We ran r2SCAN meta-GGA on Y2Mg5 (Ibam) and found that its Mg–Mg nearest-neighbor distance is 2.97 angstrom and its nearest-neighbour Y–Mg distance is 3.28 angstrom. When Sr2InGeSe5 (Cmc21) is calculated with r²SCAN+rVV10, the nearest-neighbour Ge–Se distance is 2.38 angstrom, the nearest-neighbour In–Se distance is 2.62 angstrom and the nearest-neighbour Sr–Se distance is 3.12 angstrom. When Ba8Bi5Sb (I-4) is calculated with r²SCAN+rVV10, the nearest-neighbour Ba–Sb distance is 3.51 angstrom and the nearest-neighbour Ba–Bi distance is 3.55 angstrom. When CeBi2O4Br (P4/mmm) is calculated with r²SCAN+U, the nearest-neighbour Bi–O distance is 2.26 angstrom, the nearest-neighbour Ce–O distance is 2.47 angstrom and the nearest-neighbour Bi–Br distance is 3.50 angstrom. We ran r²SCAN+rVV10 on CuSnBr3 (C2/m) and found that its nearest-neighbour Cu–Br distance is 2.45 angstrom and its nearest-neighbour Sn–Br distance is 2.84 angstrom. We ran r2SCAN meta-GGA on KPt2Pb2 (C2/m) and found that its nearest-neighbour Pt–Pb distance is 2.75 angstrom and its nearest-neighbour K–Pt distance is 3.31 angstrom. We ran r²SCAN+rVV10 on RbKIn2Br4 (P2/m) and found that its nearest-neighbour In–Br distance is 3.29 angstrom, its nearest-neighbour K–Br distance is 3.30 angstrom and its nearest-neighbour Rb–Br distance is 3.36 angstrom. When La2(SeO4)3 (R-3c) is calculated with r2SCAN meta-GGA, the nearest-neighbour Se–O distance is 1.64 angstrom and the nearest-neighbour La–O distance is 2.38 angstrom. We ran r2SCAN meta-GGA on Sc2Ni5AlB2 (P4/mbm) and found that its nearest-neighbour Ni–B distance is 2.09 angstrom, its nearest-neighbour Sc–B distance is 2.52 angstrom and its nearest-neighbour Ni–Al distance is 2.55 angstrom. We ran r²SCAN+rVV10 on C16H15ClN2O6 (P-1) and found that its nearest-neighbour H–N distance is 1.01 angstrom, its nearest-neighbour H–O distance is 1.04 angstrom, its nearest-neighbour C–H distance is 1.08 angstrom, its nearest-neighbour C–O distance is 1.22 angstrom, its nearest-neighbour O–N distance is 1.22 angstrom and its C–C nearest-neighbor distance is 1.38 angstrom. When C9H14Cl3HgN (Ama2) is calculated with r²SCAN+rVV10, the nearest-neighbour H–C distance is 1.08 angstrom, the C–C nearest-neighbor distance is 1.39 angstrom, the nearest-neighbour N–C distance is 1.49 angstrom and the nearest-neighbour Hg–Cl distance is 2.41 angstrom. We ran r2SCAN meta-GGA on Ca2Cu7Ga3 (P2/m) and found that its nearest-neighbour Cu–Ga distance is 2.49 angstrom, its Cu–Cu nearest-neighbor distance is 2.51 angstrom and its nearest-neighbour Ca–Cu distance is 2.93 angstrom. When IrPtSb4 (P21/c) is calculated with r2SCAN meta-GGA, the nearest-neighbour Ir–Sb distance is 2.64 angstrom and the nearest-neighbour Pt–Sb distance is 2.69 angstrom. When tetragonal CsReO4 (I41/amd) is calculated with r2SCAN meta-GGA, the nearest-neighbour Re–O distance is 1.73 angstrom and the nearest-neighbour Cs–O distance is 3.11 angstrom. We ran r2SCAN meta-GGA on La3Co2Zn4 (C2/m) and found that its nearest-neighbour Co–Zn distance is 2.48 angstrom, its nearest-neighbour La–Co distance is 3.09 angstrom and its nearest-neighbour La–Zn distance is 3.11 angstrom. When MnPd3Cu4 (I4/mmm) is calculated with r2SCAN meta-GGA, the nearest-neighbour Pd–Cu distance is 2.60 angstrom and the nearest-neighbour Mn–Cu distance is 2.63 angstrom. When Nb2MnCo3 (P63/mmc) is calculated with r2SCAN meta-GGA, the Co–Co nearest-neighbor distance is 2.38 angstrom, the nearest-neighbour Mn–Co distance is 2.40 angstrom and the nearest-neighbour Nb–Co distance is 2.72 angstrom. We ran r²SCAN+U on CrTiAsO6 (P-31c) and found that its nearest-neighbour As–O distance is 1.83 angstrom, its nearest-neighbour Ti–O distance is 1.95 angstrom and its nearest-neighbour Cr–O distance is 2.03 angstrom. When Sc3Rh4Bi (R-3m) is calculated with r2SCAN meta-GGA, the nearest-neighbour Sc–Rh distance is 2.64 angstrom and the nearest-neighbour Rh–Bi distance is 2.88 angstrom. We ran r2SCAN meta-GGA on Nb14InSn (Cmmm) and found that its Nb–Nb nearest-neighbor distance is 2.80 angstrom, its nearest-neighbour Nb–In distance is 2.89 angstrom and its nearest-neighbour Nb–Sn distance is 2.89 angstrom. We ran r2SCAN meta-GGA on Y5Ag4Al (P4/mmm) and found that its nearest-neighbour Y–Ag distance is 3.12 angstrom and its nearest-neighbour Y–Al distance is 3.14 angstrom. We ran r²SCAN+rVV10 on CsNaHgSe2 (Cmme) and found that its nearest-neighbour Hg–Se distance is 2.45 angstrom, its nearest-neighbour Na–Se distance is 2.89 angstrom and its nearest-neighbour Cs–Se distance is 3.76 angstrom. When Ba2InUO6 (I4/m) is calculated with r²SCAN+U, the nearest-neighbour U–O distance is 2.15 angstrom, the nearest-neighbour In–O distance is 2.17 angstrom and the nearest-neighbour Ba–O distance is 2.82 angstrom. When BaSrMgF6 (P-31c) is calculated with r2SCAN meta-GGA, the nearest-neighbour Mg–F distance is 2.00 angstrom, the nearest-neighbour Sr–F distance is 2.40 angstrom and the nearest-neighbour Ba–F distance is 2.62 angstrom. We ran r2SCAN meta-GGA on Sr2ZnGa (P21/m) and found that its nearest-neighbour Zn–Ga distance is 2.62 angstrom and its nearest-neighbour Sr–Zn distance is 3.22 angstrom. When LaRhSe3 (Pnma) is calculated with r2SCAN meta-GGA, the nearest-neighbour Rh–Se distance is 2.47 angstrom and the nearest-neighbour La–Se distance is 3.09 angstrom. When C16H12N2O6Zn (P-1) is calculated with r²SCAN+rVV10, the nearest-neighbour H–O distance is 0.98 angstrom, the nearest-neighbour H–C distance is 1.08 angstrom, the C–C nearest-neighbor distance is 1.21 angstrom, the nearest-neighbour C–O distance is 1.25 angstrom, the nearest-neighbour N–C distance is 1.32 angstrom and the nearest-neighbour Zn–O distance is 1.99 angstrom. We ran r2SCAN meta-GGA on Ni6Zn2C (Fm-3m) and found that its nearest-neighbour Ni–C distance is 1.85 angstrom and its nearest-neighbour Ni–Zn distance is 2.56 angstrom. We ran r2SCAN meta-GGA on BaAg2Zn4 (I4/mmm) and found that its Zn–Zn nearest-neighbor distance is 2.58 angstrom, its Ag–Ag nearest-neighbor distance is 2.77 angstrom and its nearest-neighbour Ba–Zn distance is 3.11 angstrom. When Zr6ZnTe2 (P-62m) is calculated with r2SCAN meta-GGA, the nearest-neighbour Zr–Zn distance is 2.69 angstrom and the nearest-neighbour Zr–Te distance is 2.95 angstrom. We ran r2SCAN meta-GGA on Ag2Au3Sn (Cmmm) and found that its nearest-neighbour Ag–Au distance is 2.87 angstrom and its nearest-neighbour Au–Sn distance is 2.93 angstrom. We ran r²SCAN+U on Mn2(HPO3)F2 (Pnma) and found that its nearest-neighbour H–P distance is 1.39 angstrom, its nearest-neighbour P–O distance is 1.53 angstrom and its nearest-neighbour Mn–F distance is 2.12 angstrom.